Compound & Case & Method & Remark & Standard Gibbs energy change (ΔG°, 25 °C) [kJ/mol] \\
\hline
aqueous conversion of [Ga(C10H13N2O8)(H2O)] (octahedral, singlet, ligand bound by 2 amine N and 3 carboxyl O, protonated at carboxyl O) to [Ga(C10H13N2O8)] (octahedral, singlet, ligand bound by 2 amine N and 4 carboxyl O, protonated at carboxyl O) & balanced by liquid water; ligand, in any protonation state: ethylenediaminetetraacetate & r2SCAN-D4/SMD//B3LYP-D4 with no outer waters & not checked against measurements & 3.3 \\
aqueous conversion of [Fe(C4H14N3)(OH)(H2O)3]³⁺ (octahedral, sextet, ligand bound by 2 amine N, protonated at amine N) to [Fe(C4H15N3)(OH)2(H2O)3]³⁺ (octahedral, sextet, ligand bound by 1 amine N, protonated at amine N ×2) & balanced by liquid water; ligand, in any protonation state: diethylenetriamine & ωB97M-V/SMD//B3LYP-D4 with no outer waters & not checked against measurements & -5.7 \\
aqueous conversion of [Cu(HO2)(H2O2)(O2)(H2O)] (square planar, triplet, ligand bound by 2 O and 1 OH, protonated at O ×2 and coordinated O) to [Cu(HO2)(H2O2)(O2)(H2O)] (square pyramidal, triplet, ligand bound by 3 O and 1 OH, protonated at O ×2 and coordinated O) & ligand, in any protonation state: peroxide & ωB97M-V/SMD//B3LYP-D4 with no outer waters & not checked against measurements; a ligand is largely a radical, so the oxidation state is only formal & -11.6 \\
the aqueous conversion of [Ce(CHO2)(H2O)7]²⁺ (dodecahedral, doublet, ligand bound by 1 carboxyl O) to [Ce(CHO2)(H2O)7]²⁺ (capped square antiprismatic, doublet, ligand bound by 2 carboxyl O) & ligand, in any protonation state: formate & LC-ωPBE-D3(BJ)/SMD//B3LYP-D4 with no outer waters & not checked against measurements & 4.3 \\
aqueous conversion of [Ge(C6H5O3)(OH)3(H2O)] (distorted octahedral, singlet, ligand bound by 1 carbonyl O and 1 phenolic O) to [Ge(C6H5O3)(OH)3] (trigonal bipyramidal, singlet, ligand bound by 1 carbonyl O and 1 phenolic O) & balanced by liquid water; ligand, in any protonation state: maltolate & PBE0-D3(BJ)/SMD//B3LYP-D4 with no outer waters & not checked against measurements & -22.4 \\
aqueous conversion of [Zr(C2H3O3)(OH)(H2O)5]²⁺ (dodecahedral, singlet, ligand bound by 1 alcohol OH and 1 carboxyl O, protonated at coordinated alcohol O) to [Zr(C2H3O3)(OH)(H2O)4]²⁺ (pentagonal bipyramidal, singlet, ligand bound by 1 alcohol OH and 1 carboxyl O, protonated at coordinated alcohol O) & balanced by liquid water; ligand, in any protonation state: glycolate & r2SCAN-D4/SMD//B3LYP-D4 with no outer waters & not checked against measurements & -4.9 \\
aqueous conversion of [RuO(SO4)(H2O)4] (octahedral, triplet, ligand bound by 1 sulfuryl O) to [Ru(SO4)(OH)2(H2O)3] (octahedral, singlet, ligand bound by 1 sulfuryl O) & balanced by liquid water; ligand, in any protonation state: sulfate & PBE0-D3(BJ)/SMD//B3LYP-D4 with no outer waters & not checked against measurements & 25.5 \\
aqueous conversion of [Co(C5H7O2)(OH)(H2O)3]⁺ (octahedral, singlet, ligand bound by 2 carbonyl O) to [Co(C5H7O2)(OH)(H2O)3]⁺ (octahedral, quintet, ligand bound by 2 carbonyl O) & ligand, in any protonation state: acetylacetonate & LC-ωPBE-D3(BJ)/SMD//B3LYP-D4 with no outer waters & not checked against measurements & 28.6 \\
aqueous conversion of [Zr(C6H4NO2)(OH)(H2O)5]²⁺ (dodecahedral, singlet, ligand bound by 1 carboxyl O and 1 ring N) to [Zr(C6H5NO2)(OH)2(H2O)4]²⁺ (capped octahedral, singlet, ligand bound by 1 carboxyl O, protonated at ring N) & balanced by liquid water; ligand, in any protonation state: picolinate & r2SCAN-D4/SMD//B3LYP-D4 with no outer waters & not checked against measurements & 8.6 \\
aqueous conversion of [Zn(C2H6O7P2)(H2O)4] (octahedral, singlet, ligand bound by 2 phosphoryl O, protonated at alcohol O and phosphoryl O ×2) to [Zn(C2H6O7P2)(H2O)4] (trigonal bipyramidal, singlet, ligand bound by 1 phosphoryl O, protonated at alcohol O and phosphoryl O ×2) & ligand, in any protonation state: 1-hydroxyethane-1,1-diphosphonate & ωB97M-V/SMD//B3LYP-D4 with 12 explicit outer waters and a learned potential's vibrations & not checked against measurements; unsure by about 10 kJ/mol & 15.0 \\
aqueous conversion of [V(C2O4)(H2O)4]⁺ (octahedral, triplet, ligand bound by 2 carboxyl O) to [V(C2O4)(H2O)5]⁺ (capped trigonal prismatic, triplet, ligand bound by 2 carboxyl O) & balanced by liquid water; ligand, in any protonation state: oxalate & PBE0-D3(BJ)/SMD//B3LYP-D4 with no outer waters & not checked against measurements & 21.8 \\
aqueous conversion of [Cr(C6H6O7)(H2O)4]⁺ (octahedral, quartet, ligand bound by 1 alcohol O and 1 carboxyl O, protonated at carboxyl O ×2) to [Cr(C6H6O7)(H2O)3]⁺ (octahedral, quartet, ligand bound by 1 alcohol OH and 2 carboxyl O, protonated at carboxyl O and coordinated alcohol O) & balanced by liquid water; ligand, in any protonation state: citrate & r2SCAN-D4/SMD//B3LYP-D4 with no outer waters & not checked against measurements & -10.7 \\
aqueous conversion of [Sn(HPO4)(OH)(H2O)]⁻ (distorted trigonal pyramidal, singlet, ligand bound by 1 phosphoryl O, protonated at phosphoryl O) to [Sn(HPO4)(OH)]⁻ (trigonal pyramidal, singlet, ligand bound by 2 phosphoryl O, protonated at phosphoryl O) & balanced by liquid water; ligand, in any protonation state: phosphate & PBE0-D3(BJ)/SMD//B3LYP-D4 with no outer waters & not checked against measurements & 9.1 \\
aqueous conversion of [SiO(C7H4O3)(OH)2]²⁻ (tetrahedral, singlet, ligand bound by 1 phenolic O) to [Si(C7H4O3)(OH)4]²⁻ (trigonal bipyramidal, singlet, ligand bound by 1 phenolic O) & balanced by liquid water; ligand, in any protonation state: salicylate & PBE0-D3(BJ)/SMD//B3LYP-D4 with no outer waters & not checked against measurements & 11.6 \\
aqueous conversion of [As(C2H3O2)2(OH)(H2O)] (seesaw, singlet, ligand bound by 2 carboxyl O) to [As(C2H3O2)2(OH)] (trigonal pyramidal, singlet, ligand bound by 2 carboxyl O) & balanced by liquid water; ligand, in any protonation state: acetate & ωB97M-V/SMD//B3LYP-D4 with 12 explicit outer waters and a learned potential's vibrations & not checked against measurements; unsure by about 10 kJ/mol & 7.0 \\
the aqueous conversion of [V(C2H4O2)(OH)(H2O)4]²⁺ (octahedral, triplet, ligand bound by 1 carboxyl O, protonated at carboxyl O) to [V(C2H3O2)(H2O)5]²⁺ (octahedral, triplet, ligand bound by 1 carboxyl O) & balanced by liquid water; ligand, in any protonation state: acetate & ωB97M-V/SMD//B3LYP-D4 with 12 explicit outer waters and a learned potential's vibrations & not checked against measurements; unsure by about 10 kJ/mol & 2.0 \\
the aqueous conversion of [GeF(OH)(H2O)2] (seesaw, singlet) to [GeF(OH)] (bent, singlet) & balanced by liquid water & ωB97M-V/SMD//B3LYP-D4 with no outer waters & not checked against measurements & -1.8 \\
aqueous conversion of [Zn(C5H7O2)2(H2O)2] (octahedral, singlet, ligand bound by 4 carbonyl O) to [Zn(C5H7O2)2(H2O)] (trigonal bipyramidal, singlet, ligand bound by 4 carbonyl O) & balanced by liquid water; ligand, in any protonation state: acetylacetonate & ωB97M-V/SMD//B3LYP-D4 with 12 explicit outer waters and a learned potential's vibrations & not checked against measurements; unsure by about 10 kJ/mol & 21.0 \\
aqueous conversion of [La(C6H6O7)(H2O)7]⁺ (capped square antiprismatic, singlet, ligand bound by 2 carboxyl O, protonated at alcohol O and carboxyl O) to [La(C6H6O7)(H2O)5]⁺ (dodecahedral, singlet, ligand bound by 1 alcohol OH and 2 carboxyl O, protonated at carboxyl O and coordinated alcohol O) & balanced by liquid water; ligand, in any protonation state: citrate & ωB97M-V/SMD//B3LYP-D4 with no outer waters & not checked against measurements & -15.9 \\
the aqueous conversion of [Ce(C2H5O7P2)(OH)(H2O)4] (dodecahedral, singlet, ligand bound by 3 phosphoryl O, protonated at alcohol O and phosphoryl O) to [Ce(C2H5O7P2)(OH)(H2O)3] (pentagonal bipyramidal, singlet, ligand bound by 3 phosphoryl O, protonated at alcohol O and phosphoryl O) & balanced by liquid water; ligand, in any protonation state: 1-hydroxyethane-1,1-diphosphonate & PBE0-D3(BJ)/SMD//B3LYP-D4 with no outer waters & not checked against measurements & -7.9 \\
aqueous conversion of [Mg(C2H4NO2)(OH)(H2O)3] (octahedral, singlet, ligand bound by 1 amine N and 1 carboxyl O) to [Mg(C2H4NO2)(OH)(H2O)4] (octahedral, singlet, ligand bound by 1 carboxyl O) & balanced by liquid water; ligand, in any protonation state: glycinate & ωB97M-V/SMD//B3LYP-D4 with 12 explicit outer waters and a learned potential's vibrations & not checked against measurements; unsure by about 10 kJ/mol & 15.0 \\
aqueous conversion of [TaO(C5H7O2)2(OH)] (distorted octahedral, singlet, ligand bound by 4 carbonyl O) to [Ta(C5H7O2)2(OH)3] (capped octahedral, singlet, ligand bound by 4 carbonyl O) & balanced by liquid water; ligand, in any protonation state: acetylacetonate & r2SCAN-D4/SMD//B3LYP-D4 with no outer waters & not checked against measurements & 18.0 \\
aqueous conversion of [Bi(NH2OH)(OH)(H2O)6]²⁺ (distorted dodecahedral, singlet, ligand bound by 1 amine N, protonated at O on N) to [Bi(NH2OH)(OH)(H2O)5]²⁺ (pentagonal bipyramidal, singlet, ligand bound by 1 O on N, protonated at amine N) & balanced by liquid water; ligand, in any protonation state: hydroxylamine & LC-ωPBE-D3(BJ)/SMD//B3LYP-D4 with no outer waters & not checked against measurements & -22.6 \\
aqueous conversion of [Ta(C2O4)2(OH)2(H2O)]⁻ (pentagonal bipyramidal, singlet, ligand bound by 4 carboxyl O) to [Ta(C2O4)2(OH)2]⁻ (octahedral, singlet, ligand bound by 4 carboxyl O) & balanced by liquid water; ligand, in any protonation state: oxalate & LC-ωPBE-D3(BJ)/SMD//B3LYP-D4 with no outer waters & not checked against measurements & -17.2 \\